Computed values

PBEsol ΔSCF on r²SCAN+rVV10 geometries predicts that a C atom (in C8H10O2Ru; bonded to 3 H and C; one of 2 alike) of the adsorbed product of the step Ru(dmbd)(CO)3 → Ru(dmbd)(CO)2* + CO* (dmbd = 2,3-dimethylbutadiene) on clean W(110) surface (adsorbate coverage of 0.88 per nm²) (remark: its lab check passed, but had no case like this; the product may have lower forms) has an EB(C 1s) (EF = 0, calibrated to one experimental line) of 284.52 eV.

HSE06 (partly with r²SCAN force constants) + T-matrix and Boltzmann transport predicts that B substituting for In (B_{In}) in GaInZnO4 in R3m, no. 160 (q=+3, 1 unpaired electron, B off its site, ordered cell, phonon–free-carrier scattering off, defect density 1×10²⁰ cm⁻³) (remark: the same calculation in r2SCAN missed its lab check on dopants that give free carriers; the defect's scattering is probably a little low; leaves out scattering by the defect's spin or reorientation; the real, disordered material conducts heat much less well) has a ⟨τph-def⁻¹⟩ at 0.5 THz (IFC perturbation only) of 0.19 ns⁻¹, a ⟨τph-def⁻¹⟩ at 1 THz (IFC perturbation only) of 3.2 ns⁻¹, a ⟨τph-def⁻¹⟩ at 1.5 THz (IFC perturbation only) of 16 ns⁻¹, a ⟨τph-def⁻¹⟩ at 2 THz (IFC perturbation only) of 59 ns⁻¹, a ⟨τph-def⁻¹⟩ at 3 THz (IFC perturbation only) of 120 ns⁻¹ and a ⟨τph-def⁻¹⟩ at 4 THz (IFC perturbation only) of 150 ns⁻¹.

HSE06 on r²SCAN geometries gives an O atom (bonded to 3 Ga; 3.45 Å from the defect) at interstitial H (charge +1; as a hydroxyl; nearest metals Ga at 2.3 Å, Zn at 2.4 Å, Zn at 2.4 Å, Ga at 2.7 Å and Ga at 3.0 Å) in amorphous indium gallium zinc oxide with an atomic ratio of In:Ga:Zn = 1:4:1 (remark: such values missed their lab check; a learned potential made the glass) a ¹⁷O quadrupolar coupling constant C_Q of 5.74 MHz.

B3LYP-D4/C-PCM predicts that the intermediate in the aqueous cleavage of the Ti-O bond of Ti(OH)2F-OTi(OH)3 (a cluster model of TiO2) by HF (3 further explicit waters, etchant at 1 mol/L, a path on which the metal first binds the new group; at this point: with the bond whole and a new group other than water on the metal) has a Ti–O distance to the leaving group of 1.754 Å.

r²SCAN ΔSCF gives an O atom (of a hydroxyl; neighbours Zn at 1.96 Å (which has 4 O), In at 2.21 Å (6 O), In at 2.39 Å (6 O); H at 1.009 Å; 1.01 Å from the defect) at interstitial H (charge +1; as a hydroxyl; nearest metals Zn at 2.4 Å, In at 2.6 Å, In at 2.7 Å, In at 2.8 Å and Zn at 2.8 Å) in amorphous InZnO_x (In/Zn = 5/1) (remark: a learned potential made the glass; without the cell's charged background, about 0.2 eV higher per unit of positive charge) a ΔEB(O 1s) with respect to the pristine-film O average of 1.28 eV.

r²SCAN on r²SCAN+rVV10 geometries gives an O atom (in C4H13N2OZr; bonded to H and Zr; accepting an H bond from O) of the adsorbed product of the step O-Zr(NMe2)3* + H2O → O-Zr(NMe2)2(OH)* + HNMe2 (earlier: Zr(NMe2)4 binds at O-H and loses NMe2 as HNMe2) on hydroxylated hexagonal La2O3(0001) surface at a coverage of 10.0 OH nm⁻² (adsorbate coverage of 0.83 per nm²) (remark: one of several forms of this termination; the surface is metastable, as it has a lower form; the product may have lower forms) a Bader atomic charge q(O) in the electronic ground state of -1.36 e.

r²SCAN+rVV10 on rev-vdW-DF2 geometries gives an ordered monolayer of the amine C4H11N (R-NH2 → RNH2*, R = butyl) on bare θ-TaN(0001), ending in Ta (molecules packed at 3.84 per nm², 2 to a cell) (remark: not checked against measurements; the uncoated surface has a lower, rebuilt form) a reaction energy per molecule relative to the uncoated surface and gas-phase molecules (negative = favorable) of -1.48 eV.

ωB97M-V//ωB97X-D3(BJ) predicts that electron-impact cracking of Fe(OAc)3 gas to Fe(OAc)2⁺ + OAc + 2e⁻ (remark: not checked against measurements) has an Eth (thermochemical, 0 K) of 11.13 eV.

r2SCAN meta-GGA predicts that Ru at the Σ5 (310)[001] symmetric tilt grain boundary in fcc Ir (substituting for Ir, 1.07 solute atoms per nm²) has a shortest Ru–Ir interatomic distance of 2.63 Å, a Bader-analysis charge state of the ruthenium solute (negative = electrons gained) of 0.42 e and a dilation normal to the GB plane relative to the clean GB of -0.01 Å.

optB88-vdW//rev-vdW-DF2 gives the reaction CuI* + Al* → AlI* + Cu* on Al/Cu-terminated θ-CuAl2(101) (remark: the same calculation in rev-vdW-DF2 missed its lab check) an activation barrier from reactants adsorbed at infinite separation of 0.29 eV.

HSE06 hybrid DFT predicts that a complex of a H interstitial and Y substituting for Zr (H_{i}–Y_{Zr}) in monoclinic ZrO2 (charge +1, spin 1/2, about C1 symmetry, nucleus: Zr with 7 O at 2.06 to 2.31 Å, 2.13 Å from the atom with the most spin) (remark: a lower, rearranged state exists) has a net unpaired spin inside the atomic Voronoi polyhedron of -0.007 electrons, a spin-up minus spin-down s occupation in the atom's PAW sphere of -0.002 electrons, a Np↑ − Np↓ in the atom's PAW sphere of -0.001 electrons and a d-projected spin magnetization within the atom's PAW sphere of -0.006 electrons.

r²SCAN+rVV10 gives the etch step (*NH)(*O)SiF2 + H2O(g) → (*NH)SiF2(OH) + *OH (H2O breaking the Si-O back bond; once the site has reacted with 1 HF) on amorphous Si2N2O with 1.7 × 10¹⁴ NH2/cm², 3.4 × 10¹⁴ OH/cm² and 3.4 × 10¹⁴ NH/cm² (the Si atom with initial neighbours F 1.58 Å, F 1.60 Å, O 1.62 Å, N 1.68 Å, cleaving its 1.62 Å bond, 1.18 nm² slab cell) (remark: not checked against measurements; one patch of a glass that a learned potential made; one site of one small amorphous model; the surface is metastable, as it has a lower form) a pre-reaction adsorption energy (negative = favorable) of -0.69 eV.

HISS predicts that hydrogen interstitial (H_i) in amorphous Ga-Sn oxide with Ga:Sn = 1:1 (avg. over sites) (remark: a learned potential made the glass; not checked against measurements; in r2SCAN it would probably ionise first at some sites) has a lowest barrier for a single H hop between metal atoms, charge state -1 of 1.32 eV.

HSE06 on r²SCAN geometries predicts that a Zn atom (bonded to 4 O; 3.80 Å from the defect) at interstitial H (charge -1; as H on metal; nearest metals Zn at 1.6 Å, Zn at 1.9 Å, In at 2.2 Å, Zn at 3.0 Å and In at 3.4 Å) in amorphous InZnO_x (In/Zn = 1/2) (remark: such values missed their lab check; a learned potential made the glass; usually not the lowest form at this charge) has a zinc-67 quadrupolar coupling C_Q of -31.5 MHz.

r2SCAN meta-GGA gives diffusion of the pair of substitutional Ag and a vacancy on Al sites along the coincidence interface of Al3Sc(111) with O-terminated α-quartz SiO2(0001) (lattices matched 3:4 by surface cells, in-plane rotation 30°, SiO2 lattice strained to fit by 1.7% and 1.7%) (remark: this method missed its lab check; an idealized interface; a lower structure may exist) a defect segregation energy, E_seg, from the Al3Sc bulk to the boundary (negative for attraction) of -1.83 eV.

rev-vdW-DF2//r²SCAN+rVV10 predicts that the removal of one surface atom as GeCl2(g) on Ge(100)-(2×1), with one H on each dimer atom, after replacing 6.3 H per nm² by Cl (1.28 nm² cell) (remark: not checked against measurements; an upper bound) has a removal energy of the most easily removed site found, with surface species providing any ligands of 2.63 eV.

r²SCAN with HSE06 band edges predicts that a Mn interstitial (Mn_{i}) in Al3InP4 in P-43m, no. 215 (ordered phase of the alloy) (remark: a lower state may be missing) has a zero-phonon line for hole capture in charge state +1 of 1.53 eV, a Franck-Condon shift dFC for capture of a hole by a center of charge +1 of 0.24 eV and a luminescence band width at 300 K for capture of a hole by the defect with charge +1 of 0.28 eV.

rev-vdW-DF2 predicts that the reaction Pt(CH3)3Cp(g) + 16 N2O(g) → Pt(s) + 8 CO2(g) + 7 H2(g) + 16 N2(g) (remark: this method missed its lab check, putting depositions too far uphill) has an electronic energy of reaction of -36.71 eV, a thermodynamic driving force as ΔG of reaction at 200 °C, each gas at 1 bar of -47.50 eV, a thermodynamic driving force as ΔG of reaction at 300 °C, each gas at 1 bar of -49.36 eV and a thermodynamic driving force as ΔG of reaction at 400 °C, each gas at 1 bar of -51.26 eV.

PBEsol on r²SCAN geometries gives Cd diffusing by the vacancy mechanism in TiRu in Pm-3m, no. 221 (substituting for Ru, as a complex with a vacant Ru site) (remark: not checked against measurements) an impurity–vacancy binding energy (positive if attractive) of 0.09 eV.

r²SCAN+rVV10 predicts that a shorted FeCAP made of (001)-oriented Pca21 Hf0.5Zr0.5O2 and (100)-oriented, oxygen-terminated RuO2 electrodes (8 cation planes thick, ordered alloy, rutile RuO2 strained to fit the film, abrupt single-domain model, polarization counted from cubic fluorite, with 1/2 O removed for each outermost cation at its top interface, polarized away from the top interface) (remark: not checked against measurements; an energy is sensitive to spin; the reference film became distorted at an interface; includes any change in the interface's reconstruction) has a relative formation energy ΔEf (stoichiometric interface as zero, O2 reservoir at 0 K, uncorrected) of 2.24 eV per O removed.

DFT-LDA gives wurtzite AlN co-doped with Mg (16.7% of cation sites) and Si (16.7% of cation sites) ((0001)-oriented film at +2% biaxial strain, single Al32Mg8Si8N48 special quasirandom structure, lowest unconstrained polarization-switching path found for 48 formula units) (remark: not checked against measurements) a ferroelectric switching barrier of 78.5 meV per formula unit.

r2SCAN meta-GGA gives a Ga atom (bonded to 4 O; 3.13 Å from the defect) at an O vacancy (charge 0; the missing O was bonded to 1 In and 2 Ga; nearest metals Ga at 1.5 Å, Ga at 1.6 Å, In at 2.3 Å, Zn at 2.9 Å and Zn at 2.9 Å) in amorphous indium gallium zinc oxide with an atomic ratio of In:Ga:Zn = 1:2:1 (remark: such values missed their lab check; a learned potential made the glass) a nuclear quadrupole coupling constant C_Q of ⁷¹Ga of -8.0 MHz and a quadrupolar asymmetry of 0.72.

rev-vdW-DF2 gives the dissociation of Si3H8* into SiH3SiH2* and SiH3* on the Si-terminated NiSi2(111) slab precovered by CH2CHCH2 at 5.2 per nm² (in-plane cell area 1.15 nm²) (remark: this method missed its lab check on clean surfaces' barriers; the layer has a lower arrangement that the search missed; the surface itself rearranges; the search may have missed a lower arrangement of the layer; no saddle, and the path may rise further) a peak energy of the proposed reaction pathway with respect to the gaseous reactant of 2.42 eV.

RPBE//rev-vdW-DF2 gives surface Cl-transfer reaction between Al(N(CH3)2)3* and CuCl* yielding Al(N(CH3)2)3Cl* and Cu* on Al/Cu-terminated η2-CuAl(001) (b < c < a) (remark: this method puts whole depositions too far uphill) a reaction energy with each species adsorbed separately of 0.40 eV.

HSE06 on r²SCAN geometries predicts that a Ga atom (bonded to 5 O; 3.94 Å from the defect) at interstitial H (charge +1; as a hydroxyl; nearest metals Ga at 2.3 Å, Zn at 2.3 Å, Ga at 2.7 Å, Ga at 3.0 Å and Ga at 3.6 Å) in amorphous GaZnO_x (Ga/Zn = 5/1) (remark: such values missed their lab check; a learned potential made the glass) has a nuclear quadrupole coupling constant C_Q of ⁷¹Ga of -18.0 MHz.

r2SCAN meta-GGA gives an O atom (bonded to 1 Ga and 3 Zn; 3.54 Å from the defect) at interstitial H (charge -1; as a hydroxyl; nearest metals Zn at 2.4 Å, In at 2.5 Å, Zn at 2.6 Å, Zn at 3.0 Å and In at 3.0 Å) in amorphous indium gallium zinc oxide with an atomic ratio of In:Ga:Zn = 2:1:2 (remark: not checked against measurements; a learned potential made the glass; it may ionize in a larger cell; metals trap two of the electrons, and in HSE06 such forms are almost never as stable as charge +1; includes a lasting rearrangement of the glass; without the cell's charged background, about 0.2 eV higher per unit of positive charge; with the core hole its sign may differ) an initial-state O 1s core-level shift (CLS) from the mean O binding energy in the defect-free film of -0.37 eV and a defect-induced initial-state shift in the O 1s binding energy of the same atom of -0.01 eV.

r²SCAN+rVV10 predicts that a surface O atom (bonded to 3 Mo, and to Mo of the adsorbate; 0.1 Å above the adsorbate-free surface's top heavy atom) beside intact adsorbed MoOCl4 on 0.5 ML O(3-fold hollow)/Mo(110)-(2×1) (adsorbate coverage of 0.89 per nm²) (remark: partly dissociated, with a bond stretched by over 18%; at best metastable, as a reacted form is lower) has a minimum bond distance r_min(O–Mo) of 2.07 Å, a maximum O–Mo bond length of 2.11 Å and an O–Mo bond length to the adsorbate of 2.31 Å.

PBEsol ΔSCF on HSE06 geometries predicts that an O atom (bonded to 1 Ga at 1.90 Å and 2 Hf at 2.01 to 2.05 Å; 0.7 Å into the amorphous HfO2 from the interface) in a stack of amorphous HfO2 film on amorphous InGa3Zn2O8 (remark: atoms' shifts narrowly missed their lab check; one small model of the interface) has an O 1s chemical shift from the average binding energy in the bulk-like region of the amorphous HfO2 of 0.85 eV, an initial-state (IS) term of the O 1s core-level shift (CLS) with the mean line inside the amorphous HfO2 taken as zero of 0.65 eV and a final-state contribution to the O 1s core-level shift relative to the mean line inside the amorphous HfO2 of 0.20 eV.

r²SCAN+rVV10 gives a single Mn adatom at a close-packed step of Au(100) a nearest-neighbor Au distance at the step foot of 2.63 Å, an atoms-in-molecules (Bader) charge at the step foot of 0.98 e and an absolute Hirshfeld spin magnetic moment at the base of the step of 4.65 Bohr magnetons.

ωB97X-D3(BJ) gives the vapor-phase conversion of MoH2Cl2 and SiH4 into MoH3Cl and SiH3Cl by exchange of ligands an interatomic distance R(Mo-H) of the newly created bond in the first product of 1.68 Å, a Mayer bond index for the Mo-H bond formed in the first product of 0.98, a Hirshfeld stockholder charge on the first product's molybdenum atom of 0.55 e, a newly formed Si–Cl bond distance in product 2 of 2.05 Å, a Si–Cl Mayer bond order in the second product (new bond) of 1.13 and a Hirshfeld charge of the silicon atom in the second product of 0.34 e.

r²SCAN+rVV10 gives an Ir atom (in a molecule with no bond to the surface; bonded to 6 O) of intact adsorbed Ir(acac)3 on α-Al2O3 (0001) (hydroxylated, bridging OH: 15.3 nm⁻²) (adsorbate coverage of 0.73 per nm²) a minimum bond distance r_min(Ir–O) of 2.00 Å, a maximum Ir–O bond length of 2.01 Å and a height above the topmost non-hydrogen atom of the adsorbate-free surface of 4.9 Å.

HSE06 on r²SCAN geometries predicts that an O atom (bonded to 3 Ga at 1.86 to 2.10 Å) in amorphous In-Ga-Zn oxide (In:Ga:Zn = 2:3:1) (defect-free, quenched sample 4) (remark: such values missed their lab check; a learned potential made the glass; the sign means little, as η is near 1) has a ¹⁷O quadrupolar coupling constant C_Q of 4.12 MHz.